- MgAg₂GeS₄ (Pc): r2SCAN E_f -0.66 eV per atom
- Cu₄NaS₄ (P3̄m1): r2SCAN E_f -0.48 eV per atom
- VCdO₃ (Pnma): r2SCAN+rVV10 E_f -2.17 eV per atom
- SnPdSe₂ (Pmn2₁): r2SCAN+rVV10 E_f -0.43 eV per atom
- Mo₂Si (I4/mcm): r2SCAN E_f -0.32 eV per atom
- Ta₂CdBa₃O₉ (P3̄m1): r2SCANh E_f -3.08 eV per atom
- Al₄NiLi₄Si₄ (P4̄3m): r2SCAN E_f -0.19 eV per atom
- Mn₃Cu₃O₈ (P4₃2₁2): r2SCAN+U E_f -1.45 eV per atom
- Zn₃PtTb₄ (P4/mmm): r2SCAN E_f -0.64 eV per atom
- ZnYPO (P4/nmm): HSE06 E_f -1.97 eV per atom
- Sn₄Sr₃ (Cmcm): r2SCAN E_f -0.66 eV per atom
- BeHg₄Se₅ (I4̄): r2SCAN+rVV10 E_f -0.36 eV per atom